Simulation summary

1. conversion of adsorbed CH$_3$CH$_2$OH to adsorbed CH$_3$CHOH plus adsorbed hydrogen on Ir(111) covered beforehand by 1.9 hfac per nm², 1.61 nm² cell, hfac: hexafluoroacetylacetonate: harmonic transition-state theory on RPBE//rev-vdW-DF2 (remark: the barrier may be too high, as the path starts above the reactants' lowest state) log10 of the backward rate constant in s⁻¹ (300 °C, per site at unit coverages) 10.5
2. surface-fluorinated monoclinic HfO$_2$($\bar{1}$11) (F coverage: 18.3 atoms/nm²), top Hf atom (originally bonded to 6 F; already out on the surface, 6.3 Å from its lattice site) carrying 3 HCOO (the surface has 3 F fewer), on a reconstructed surface, cell area 1.31 nm²: r2SCAN+rVV10 (remark: includes a rearrangement of the surface; the surface has many rebuilt forms, and lower ones may exist; the surface is metastable, as it has a lower form) Bader charge of the Hf atom 2.85 e, total Bader charge of the ligands -1.97 e, outward displacement of the Hf atom -1.09 Å, length of the Hf atom's shortest bond to the surface 2.13 Å, number of the Hf atom's remaining bonds to the surface 3
3. diamond cubic Si, Bi$_\text{Si}$–Zn$_\text{Si}$, charge 0, spin 1/2, about Cs symmetry, nucleus: Si with 3 Si at 2.33 to 2.35 Å and 1 Bi at 2.63 Å, 6.25 Å from the atom with the most spin: HSE06 (remark: probably depends on the cell's size; the isotropic part lacks core polarization) isotropic ²⁹Si hyperfine coupling a -1.96 MHz, axial ²⁹Si hyperfine coupling b (A∥ = a + 2b) -3.73 MHz
4. low-cristobalite SiO$_2$(101) carrying 4.9 single (Q³) SiOH groups per 100 Å², reaction O-H* + SiMe3(NHSiMe3) + H2O → O-SiMe3* + SiMe3(NH2) + H2O (first ligand exchange), cell area 1.63 nm²: rev-vdW-DF2//r2SCAN+rVV10 (remark: not checked against measurements) co-adsorption energy of both molecules before reaction (negative if bound) -1.49 eV, reaction energy (from the separated reactants to the separated products) -0.71 eV, reaction energy (from the separated reactants to the separated products, at the best site found) -0.78 eV, reaction energy (from the separated reactants to the adsorbed products, before desorption) -2.22 eV, desorption energy of both gaseous products 1.50 eV
5. Ni segregated to a substitutional site at the Σ5 (210)[001] STGB in fcc Cu, 1 Ni atom per 0.14 nm² of GB, loaded normal to the GB at 0 K, lateral dimensions fixed, 30-site bicrystal, minimum width 3.6 Å, GB spacing 12 Å, strain relative to the clean bicrystal length, tension positive: RPBE (remark: the boundary hardly binds this guest, so it's unlikely to reach this coverage) normal stress (at 16.5% strain) 14.4 GPa
6. gaseous Te(SiMe3)F, name: fluoro(trimethylsilyl)tellurium: G0W0@ωB97X-D3(BJ)//ωB97X-D3(BJ) (remark: not checked against measurements) binding energy of occupied level 14 (counted from the highest, with levels of like energy grouped) 22.4 eV, binding energy of occupied level 15 (counted from the highest, with levels of like energy grouped) 23.4 eV, binding energy of occupied level 16 (counted from the highest, with levels of like energy grouped) 35.1 eV
7. H-covered AlN(0001) surface, reaction N2H4(g) + H* → N2H3* + H2(g) (exchange with a surface group; the molecule's H atom bonds to the surface group's H atom, and the rest of the molecule stays on the surface) at a surface Al atom, H on three of every four top atoms, 1.00 nm² cell: r2SCAN+rVV10 (remark: not checked against measurements; includes a rearrangement of the surface) adsorption energy before reaction (negative if bound) -3.57 eV
8. (11$\bar{2}$0) 4H-SiC with a nitrided SiO$_2$ dielectric, Si atom (bonded to 4 C at 1.88 to 1.91 Å; 4.5 Å from the defect's centre; 6.8 Å into the 4H-SiC from the interface) at interstitial H (charge +1; 4.8 Å into the 4H-SiC from the interface) in a stack: HSE06 ΔSCF (remark: atoms' shifts narrowly missed their lab check; one small model of the interface; the frozen core made Si's shifts 12% too large in test molecules) core-level Si 2p binding-energy shift (relative to the same atom without the defect) 0.39 eV